Cr₄Al₂₃ (#194) by GGA-PBEsol => DOS near E_F (about ±0.4 eV) 0.505 states/eV per atom, arithmetic mean of the Voigt and Reuss shear moduli 59.62 GPa, aggregate Young's modulus Y (VRH) 150.8 GPa, elastic constant C11 189.7 GPa, elastic constant C12 62.39 GPa, elastic constant C13 61.25 GPa